Calculated properties

Crystal, Symmetry, Case, Method, Remark, Result
Ni2TaAl, Fm-3m, (110) surface, RPBE, "on (110), with the saddle 0.36 eV below the gas", dissociative adsorption barrier of gas-phase H2O (RPBE) 0.00 eV
Ni2PtGa, P4/mmm, (111) surface, RPBE, "on (111), O next to Ni, H to Pt", dissociative adsorption barrier of gas-phase H2O (RPBE) 0.79 eV; RPBE transition-state energy for H2O dissociation 0.794 eV
ZrCu4Si2, P42/mnm, (211) surface, RPBE, "on (211), with the saddle 0.05 eV below the gas", dissociative adsorption barrier of gas-phase H2O (RPBE) 0.00 eV
CaHf3N4, Cmmm, (021) surface, RPBE, "on (021), with the saddle 0.24 eV below the gas", dissociative adsorption barrier of gas-phase H2O (RPBE) 0.00 eV
HfNbSn, I4/mmm, (001) surface, RPBE, "on (001), O next to Hf, H to Hf and Sn", "dissociative adsorption barrier of gas-phase H2O (RPBE) 0.37 eV; ΔE‡(H2O* dissociation, RPBE) 0.88 eV; RPBE transition-state energy for H2O dissociation 0.368 eV"
rock-salt ZrC, Fm-3m, (100) surface, RPBE, "on (100), O next to Zr, H to C and Zr", "dissociative adsorption barrier of gas-phase H2O (RPBE) 0.01 eV; ΔE‡(H2O* dissociation, RPBE) 0.35 eV; RPBE transition-state energy for H2O dissociation 0.01 eV"
Hf2Ge, I4/mcm, (112) surface, RPBE, "on (112), with the saddle 0.41 eV below the gas", dissociative adsorption barrier of gas-phase H2O (RPBE) 0.00 eV